r²SCAN predicts that Al₃Y₅La (P6̄2m, no. 189) has a nearest neighbours (Y–Al) of 2.99 Å, a nearest neighbours (La–La) of 3.00 Å and a nearest neighbours (Y–Y) of 3.25 Å.
r2SCAN+rVV10 predicts that PuKCsCl₆ (P3̄1c, no. 163) has a nearest neighbours (Pu–Cl) of 2.60 Å, a nearest neighbours (K–Cl) of 3.12 Å and a nearest neighbours (Cs–Cl) of 3.41 Å.
r2SCAN+U gives WCrBaO₆ (C2, no. 5) a nearest neighbours (Cr–O) of 1.87 Å, a nearest neighbours (W–O) of 1.88 Å and a nearest neighbours (Ba–O) of 2.71 Å.
r²SCAN predicts that GaIr₄Sc₃ (Pmmm, no. 47) has a nearest neighbours (Ir–Ga) of 2.67 Å and a nearest neighbours (Sc–Ir) of 2.69 Å.